First-principles data

1. Mn₃Fe₃Sc₄Cr₂O₁₈ (P31m): r2SCAN+U volume 10.8 Å³ per atom
2. ZrTi₃CrMn₃Fe₄ (Cm): r²SCAN volume 14.1 Å³ per atom